Calculated properties

Mo2S3Se (P3m1), -3% uniaxial strain along [0001]; GLLB-SC (remark: doubtful); mean electron mass: 0.56 m_e
double perovskite LiSr2ReO6 (Fm-3m), +1% uniaxial strain parallel to [111]; r2SCAN+SOC; volume: 12.1 Å³/atom
TiPt2S3Se3 (P3m1); DFT-PBEsol; density of states within about 0.2 eV of the Fermi level: 0.183 states/eV per atom
PbZrO3 (P4mm), +1% biaxial strain in the (001) plane; rev-vdW-DF2; hole mass (harmonic mean over directions): 0.571 m_e
ZrMoCN (P3m1); SevenNet-l3i5 (machine-learned potential) (remark: without LO-TO splitting); top optical phonon: 540 cm-1
TaNb3N4 (Pmm2); DFT-PBE; volume: 10.7 Å³/atom
Co4HfVSi4 (Cmmm); DFT-PBE; density: 7.392 g/cm³; mean distance to the nearest neighbour: 2.345 Å; lattice constant a: 5.187 Å; lattice constant b: 9.639 Å; lattice constant c: 5.190 Å; mean distance from the V site to its 16 nearest neighbours: 2.932 Å
BaGeAs2 (P3m1); DFT-PBE; mean Fermi velocity: 2.281 10⁵ m/s